Simulation summary

r2SCAN gives a Si_N center in La₄NS₃Cl₃ in P6₃mc (sublattice concentration 1/4) a lattice constant a of 9.550 Å, a c of 7.129 Å, an average distance from the dopant site to its 4 nearest neighbors of 2.702 Å and a relative change in volume per atom of 3.438 %.
r2SCAN gives a Cl_S center (site 2 of 2) in Zn₃Cd₃S₂Se₄ in Cm (sublattice concentration 1/6) a lattice constant a of 15.35 Å, a lattice constant b of 4.116 Å, a c of 9.870 Å, an average distance from the dopant site to its 4 nearest neighbors of 2.714 Å and a relative change in volume per atom of 1.912 %.
r2SCAN+D3(BJ) gives NbSe2 in Cm a lattice constant a of 5.989 Å, a lattice constant b of 3.456 Å and a c of 6.684 Å.
r2SCAN gives a Mo_Ta center in AlNi₉Ta₂ in P4/mmm (sublattice concentration 1/8) a lattice constant a of 3.608 Å, a c of 10.74 Å, an average distance from the dopant site to its 12 nearest neighbors of 2.541 Å and a relative change in volume per atom of -0.299 %.
r2SCAN predicts that Sc₄Y₂Ge₃O₂ in I4/mmm has a lattice constant a of 4.258 Å and a c of 22.88 Å.
r2SCAN gives an Al_Ge center in ZnCu₂GeTe₄ in I4̄ (sublattice concentration 1/5) a lattice constant a of 6.017 Å, a c of 11.98 Å, an average distance from the dopant site to its 4 nearest neighbors of 2.633 Å and a relative change in volume per atom of -0.328 %.
r2SCAN predicts that RbC₂N₂I₃ in Pmmn has a lattice constant a of 6.951 Å, a lattice constant b of 16.18 Å and a c of 4.455 Å.
r2SCAN predicts that Ti5Ga2Sn in Fmmm has a lattice constant a of 9.708 Å, a lattice constant b of 9.746 Å and a c of 11.61 Å.
PBEsol gives a Br_S center in UOS in P4/nmm (sublattice concentration 1/8) a lattice constant a of 3.762 Å, a c of 6.694 Å, an average distance from the dopant site to its 13 nearest neighbors of 3.072 Å and a relative change in volume per atom of 2.264 %.
PBEsol predicts that a Pt_Si center in Fe₂MnSi in Fm3̄m (sublattice concentration 1/8) has a lattice constant a of 5.543 Å, an average distance from the dopant site to its 8 nearest neighbors of 2.538 Å and a relative change in volume per atom of 1.290 %.
HSE06 predicts that Al4As3Sb in Pm has a lattice constant a of 6.728 Å, a lattice constant b of 4.089 Å, a c of 7.090 Å, a ρ of 3.869 g cm⁻³, a mean nearest-neighbour (NN) spacing of 2.482 Å and an average distance from Al to its 4 nearest neighbors of 2.513 Å.
r2SCAN gives AlB₂As₃ in I4̄m2 a lattice constant a of 3.559 Å, a c of 15.67 Å, a ρ of 4.575 g cm⁻³, a mean nearest-neighbour (NN) spacing of 2.169 Å and a separation of the closest pair of atoms of 2.125 Å.